First-principles data

When YCr2ZrO6(100) surface (P2_1, #4) is calculated with DFT (r2SCAN), the surface energy γ is 0.95 J m⁻².
We ran DFT-PBEsol on the (210) surface of MoMn (Fd-3m) and found that its surface energy γ is 3.15 J m⁻².
When V3Se4(12-31) surface (P6_3/m, #176) is calculated with DFT (r2SCAN), the surface energy γ is 0.63 J m⁻².
When CaPd3Ti4O12(321) surface (Im-3, #204) is calculated with DFT (r2SCAN), the surface energy γ is 1.26 J m⁻².
When ScCrCAs(10-12) surface (P6_3mc, #186) is calculated with DFT (r2SCAN), the surface energy γ is 1.55 J m⁻².
When the (11-20) surface of ScNi3H (P63/mmc) (no spin) is calculated with DFT (r2SCAN), the surface energy γ is 2.00 J m⁻².
When the (010) surface of Tl4In2Se5 (P21/c) is calculated with r²SCAN+rVV10 (remark: perhaps lowered by a distortion), the surface energy γ is 0.32 J m⁻².
When V2CrAl(100) surface (F-43m, #216) is calculated with DFT (r2SCAN), the surface energy γ is 2.15 J m⁻².